| Crystal | Space group | Functional | Remark | Mixing energy relative to Bi3SbPO4Cl and Bi3SbAsO4Cl in the Cm structure [meV/atom] |
|---|---|---|---|---|
| AsBi6Cl2O8PSb2 | P1 | PBE+D3(BJ) | doubtful: it includes the strain energy of another functional's geometry | 0.805 |